Calculated properties

1. O interstitial in amorphous In-Ga-Zn-O (In:Ga:Zn = 5:1:3), site relaxing to an O–O peroxide dimer in the 0 charge state, with neighbors Zn at 2.03 Å and In at 2.18 and 2.65 Å on one end, In at 2.10 and 2.16 Å on the other: r2SCAN meta-GGA (remark: a learned potential made the glass; not checked against measurements, and a related check on crystals missed; one site in one model) transition level above valence band (0/-2) 0.68 eV
2. single interstitial Sb atom in a-Si2N2O, mean over the most stable site of each cell: PBEsol on r2SCAN geometries (remark: not checked against measurements; a learned potential made the glass; the guest binds to a flaw of the glass in some cells; this method may prefer other sites) transition level above valence band (+2/+1) 0.31 eV, transition level above valence band (+1/-1) 1.77 eV